Simulation summary

Crystal  Case  Method  Remark  Core-level Mo 3d5/2 binding energy (from the Fermi level, calibrated to one measured line) [eV]  Core-level Mo 3d5/2 binding-energy shift (relative to the substrate's own line) [eV]
clean Mo(110) surface  surface Mo atom (bonded to H and 10 Mo, and to B of the adsorbate; 0.1 Å above the adsorbate-free surface's top heavy atom; one of 3 alike) beside the adsorbed product of the step BH3 → BH2* + H*, coverage = 0.89/nm2  PBEsol ΔSCF on r2SCAN+rVV10 geometries  its lab check passed, but had no case like this; the product may have lower forms  227.82  -0.08